Calculated properties

amorphous SiO2 with 4.1 OH per nm², band of the umbrella of CH3 bonded to N (2 modes per cell) at the reacting site after the step O-H* + O-Hf(NEtMe)3* → (O)2Hf(NEtMe)2* + HNEtMe (earlier: Hf(NEtMe)4 binds at O-H and loses NEtMe as HNEtMe), 1.5 nm² cell by r2SCAN+rVV10 (remark: such values missed their lab check in r2SCAN+rVV10; one small patch, and a learned potential made the glass; the product may have lower forms) -> harmonic wavenumber of the band's lowest mode 1438 cm-1, harmonic wavenumber of the band's highest mode 1448 cm-1, harmonic wavenumber (as seen by a field normal to the surface) 1448 cm-1, harmonic wavenumber (as seen by a field parallel to the surface) 1438 cm-1